crystal; symmetry; system; theory; remark; result
orthorhombic nickel monogermanide; Pnma, orthorhombic; (100)-oriented surface, thickness t = 5.3 Å; r²SCAN; doubtful: it includes the strain energy of another functional's geometry; E_surf 1.7 J/m²
Sn3Si5GeC9; P31m, trigonal; -; DFT-LDA; -; "reciprocal of the direction-averaged inverse hole effective mass 0.498 m_0; mixing energy relative to SnSi2C3 and SnGe2C3 in the P3m1 structure -0.986 meV/atom"
AlTaTe4; P2/m; -; PBE+D3(BJ); -; frequency of the lowest Γ-point optical mode (negative values denote imaginary frequencies) 30.50 cm^-1
PtAl4; I4/m, tetragonal; -; GGA-PBEsol; -; atomic volume 15 A^3/atom
Li2Ge2TaNbO10; P21/m, monoclinic; -; SevenNet-l3i5 (machine-learned potential); -; atomic volume 13 A^3/atom
zinc-blende gadolinium(II) oxide; -; (110)-oriented surface, thickness t = 5.7 Å; r²SCAN; not the ground state; WF 3.0 eV
copper monoselenide; P4/nmm, tetragonal; freestanding sheet, thickness of 2 layers; PBE+D3(BJ); -; WF 5.5 eV
Ba2SnTiO6; Amm2; neutral Ti interstitial, 30-atom cell; r2SCAN0; doubtful; computed maximum gap around the Fermi energy 2.148 eV
tetragonal silicon(IV) sulfide; -; (110)-oriented surface, thickness t = 10.0 Å; GGA-PBE; -; "mean nearest-neighbour (NN) spacing 2.095 Å; slab thickness between the outermost nuclei 9.806 Å; shortest interatomic contact 1.951 Å"
AlInO3; R3c; Sn substituting for In, 1 in 8; GGA-PBEsol; -; substitution energy E_sub 1.3 eV
Cu2Sb2Se5; P-3m1, trigonal; freestanding sheet, thickness of 2 layers; PBE+D3(BJ); -; cleavage energy Ecl 0.5 J/m²
rock-salt yttrium monobismuthide; -; (001)-oriented surface, thickness t = 9.5 Å; MACE-MPA-0 (machine-learned potential); -; E_surf 0.5 J/m²
hafnium zirconate; P21/c, monoclinic; (001)-oriented surface, thickness t = 8.1 Å; GGA-PBEsol; -; ionisation energy 6.5 eV
AlIn3N4; P-43m, cubic; -; r2SCAN+D4; -; atomic volume 14 A^3/atom
C3Si; R3m; (11-20) surface, 7.1 Å film; PW91; doubtful: it includes the strain energy of another functional's geometry; E_surf 2.3 J/m²
In3AlO6; R3, rhombohedral; Zn replacing Al, 1 of 4 replaced; SCAN; doubtful: it includes the strain energy of another functional's geometry; substitution energy E_sub 6.3 eV